## CoSi(BO3)2 (space group R-3, No. 148)
r2SCAN+U results
theoretical density: 4.12 g/cm3
energy relative to competing phases: 75 meV/atom

## MgAl2SiO6 (space group Cmcm, No. 63)
r2SCAN meta-GGA results
formation energy: -3.14 eV per atom

## GdO2 (space group C2/m, No. 12)
HSE06 hybrid DFT results
V/N: 13.5 A^3/atom

## Mn4NiIr2Ga(112) (space group I-4m2, No. 119)
r2SCAN meta-GGA results
WF: 4.30 eV

## Ti3NbP5 (space group P21/m, No. 11)
r2SCAN+rVV10 results
V/N: 15.7 A^3/atom

## SrPdBi2 (space group I4/mmm), no spin
r2SCAN meta-GGA results
theoretical density: 8.84 g/cm3
cohesive energy per atom: 3.27 eV per atom
density of states at the Fermi energy: 0.291 per eV per atom

## Ti2Co3RhIn2 (space group P4/nmm, No. 129), double counting: fixed, bands: r2scan, kelvin: 600
r2SCAN+DMFT at 600 K with a fixed double counting, paramagnetic results
DMFT spectral gap in the paramagnetic state: 0.0 eV
largest long-lived local moment along one axis in paramagnetic DMFT: 0.45 μ_B
largest equal-time local moment ⟨m_z²⟩^(1/2) from dynamical mean-field theory (DMFT): 1.56 μ_B

## CrWF7 (space group C2/c)
r2SCAN+U+rVV10 results
maximum local moment m_max: 2.39 μ_B
saturation magnetization: 0.00 T
E(lowest non-FM order) − E(FM): -5 meV per magnetic atom

## KVTe2 (space group Cmcm)
r2SCAN meta-GGA results
formation energy: -0.83 eV per atom

## Mg11V5O16 (space group Pm, No. 6)
r2SCAN+U results
spin-spiral energy gain over the lowest collinear state: 5.7 meV per magnetic atom
spin rotation per unit length along the spiral propagation direction: 422 ° per nm
spin-spiral period: 9 angstrom
angular deviation δθ from collinearity for the nearest twisted spin pair in the magnetic spiral: 83 deg

## Zr2Be2SiB (space group P-62m)
r2SCAN meta-GGA results
calculated energy band gap: 0.00 eV

## BaHgSnTe4(121) (space group I222, No. 23)
r2SCAN+rVV10 results
surface formation energy: 0.37 J/m^2